Computed values

cubic CeO₂, Ag at the Ce position / r2SCAN with HSE06 band edges (remark: a charge may not be stable; such peaks were too low in GaN) / emission peak if radiative (hole capture at charge -2): 0.99 eV
ferroelectric LiNbO3 (R3c), Er on Li's site / r2SCAN with HSE06 band edges + a polaron self-interaction correction (remark: such peaks were too low in GaN) / emission peak if radiative (hole capture at charge +1): 3.74 eV
AlGa$_{3}$P$_{4}$ (P-43m, cubic), substitutional tungsten impurity at the gallium site ($\mathrm{W_{Ga}}$), atomically ordered alloy / r2SCAN with HSE06 band edges (remark: such peaks were too low in GaN) / emission peak if radiative (hole capture at charge 0): 1.09 eV
alpha-MoO$_{3}$, substitutional gold impurity at the molybdenum site ($\mathrm{Au_{Mo}}$) / r2SCAN+rVV10 with HSE06 band edges (remark: such peaks were too low in GaN) / emission peak if radiative (electron capture at charge +1): 1.44 eV
bixbyite Dy$_{2}$O$_{3}$, substitutional lithium impurity at the dysprosium site ($\mathrm{Li_{Dy}}$), Wyckoff 8a site, 6-fold coordinated by O, mean neighbour distance 2.28 Å / r2SCAN with HSE06 band edges + a polaron self-interaction correction (remark: such peaks were too low in GaN) / emission peak if radiative (electron capture at charge -1): 2.80 eV
AlGa$_{7}$As$_{8}$ (F-43m, cubic), substitutional tantalum impurity at the aluminum site ($\mathrm{Ta_{Al}}$), atomically ordered alloy / r2SCAN with HSE06 band edges (remark: such peaks were too low in GaN) / emission peak if radiative (electron capture at charge +1): 0.80 eV
cubic Sc2O3 (Ia-3), Ag on Sc's site, on the 8a site with 6 O neighbours at a mean 2.12 Å / r2SCAN with HSE06 band edges (remark: such peaks were too low in GaN) / emission peak if radiative (electron capture at charge -1): 1.84 eV
BiSbTe$_{3}$ (P2/m, monoclinic), substitutional titanium impurity at the bismuth site ($\mathrm{Ti_{Bi}}$), atomically ordered alloy / r2SCAN+rVV10 with HSE06 band edges (remark: an unsure finite-size correction; such peaks were too low in GaN; this method missed its lab check on levels) / emission peak if radiative (hole capture at charge 0): 0.22 eV
Al$_{2}$SbAs (P-4m2, tetragonal), substitutional manganese impurity at the aluminum site ($\mathrm{Mn_{Al}}$), atomically ordered alloy / r2SCAN+rVV10 with HSE06 band edges (remark: such peaks were too low in GaN; this method missed its lab check on levels) / emission peak if radiative (electron capture at charge 0): 0.60 eV
rhombohedral TiBaO$_{3}$, substitutional phosphorus impurity at the oxygen site ($\mathrm{P_{O}}$) / r2SCAN with HSE06 band edges (remark: such peaks were too low in GaN; this method missed its lab check on levels) / emission peak if radiative (hole capture at charge -1): 1.83 eV
ZrHfO$_{4}$ (P-1, triclinic), palladium in an interstitial position ($\mathrm{Pd_{i}}$), atomically ordered alloy / r2SCAN with HSE06 band edges (remark: a lower state may be missing; a charge may not be stable; such peaks were too low in GaN) / emission peak if radiative (hole capture at charge +1): 1.82 eV
Al$_{3}$InAs$_{4}$ (P-43m, cubic), substitutional iron impurity at the aluminum site ($\mathrm{Fe_{Al}}$), atomically ordered alloy / r2SCAN with HSE06 band edges (remark: such peaks were too low in GaN; this method missed its lab check on levels) / emission peak if radiative (electron capture at charge 0): 0.95 eV
InAlP2 (P-4m2), vanadium (V, which isn't a vacancy) on Al's site / r2SCAN with HSE06 band edges (remark: such peaks were too low in GaN; this method missed its lab check on levels) / emission peak if radiative (hole capture at charge -1): 1.51 eV
Al$_{7}$ScN$_{8}$ (Cm, monoclinic), substitutional niobium impurity at the aluminum site ($\mathrm{Nb_{Al}}$), ordered alloy, Wyckoff position 2a, coordinated by 4 N at an average distance of 1.91 Å / r2SCAN with HSE06 band edges (remark: such peaks were too low in GaN) / emission peak if radiative (hole capture at charge +1): 2.19 eV
zincblende BN, gold in an interstitial position ($\mathrm{Au_{i}}$) / r2SCAN with HSE06 band edges (remark: a lower state may be missing; not converged with the cell's size; the guest may have taken a host atom's site; such peaks were too low in GaN) / emission peak if radiative (hole capture at charge -1): 2.50 eV
Zn$_{4}$SeS$_{3}$ (P-43m, cubic), substitutional silicon impurity at the zinc site ($\mathrm{Si_{Zn}}$), atomically ordered alloy / r2SCAN with HSE06 band edges (remark: such peaks were too low in GaN) / emission peak if radiative (hole capture at charge 0): 1.22 eV
AlGaSb$_{2}$ (P-4m2, tetragonal), substitutional arsenic impurity at the gallium site ($\mathrm{As_{Ga}}$), atomically ordered alloy / r2SCAN+rVV10 with HSE06 band edges (remark: such peaks were too low in GaN) / emission peak if radiative (electron capture at charge +1): 0.49 eV
ZnMgSe$_{2}$ (P-4m2, tetragonal), substitutional nickel impurity at the magnesium site ($\mathrm{Ni_{Mg}}$), atomically ordered alloy / r2SCAN+rVV10 with HSE06 band edges (remark: such peaks were too low in GaN; this method missed its lab check on levels) / emission peak if radiative (hole capture at charge -1): 2.04 eV
alpha-CaF$_{2}$, palladium in an interstitial position ($\mathrm{Pd_{i}}$) / r2SCAN with HSE06 band edges (remark: a lower state may be missing; such peaks were too low in GaN) / emission peak if radiative (hole capture at charge 0): 3.45 eV
zircon (ZrSiO$_{4}$), substitutional boron impurity at the oxygen site ($\mathrm{B_{O}}$) / r2SCAN with HSE06 band edges (remark: such peaks were too low in GaN) / emission peak if radiative (hole capture at charge +2): 1.78 eV
orthorhombic Sb$_{2}$S$_{3}$, substitutional chromium impurity at the antimony site ($\mathrm{Cr_{Sb}}$), Wyckoff position 4c, coordinated by 5 S at an average distance of 2.70 Å / r2SCAN+rVV10 with HSE06 band edges (remark: such peaks were too low in GaN; this method missed its lab check on levels) / emission peak if radiative (hole capture at charge -1): 0.87 eV
MgZnO2 (Pmc21), B on O's site, an ordered alloy, on the 2a site with 2 Mg + 2 Zn neighbours at a mean 1.98 Å / r2SCAN with HSE06 band edges (remark: an unsure finite-size correction; such peaks were too low in GaN) / emission peak if radiative (electron capture at charge +5): 1.49 eV
Al$_{3}$YN$_{4}$ (Cm, monoclinic), substitutional lithium impurity at the yttrium site ($\mathrm{Li_{Y}}$), atomically ordered alloy / r2SCAN with HSE06 band edges (remark: not converged with the cell's size; such peaks were too low in GaN) / emission peak if radiative (hole capture at charge -1): 0.78 eV
Zn$_{3}$MgSe$_{4}$ (P-43m, cubic), substitutional platinum impurity at the magnesium site ($\mathrm{Pt_{Mg}}$), atomically ordered alloy / r2SCAN with HSE06 band edges (remark: such peaks were too low in GaN) / emission peak if radiative (electron capture at charge +1): 1.35 eV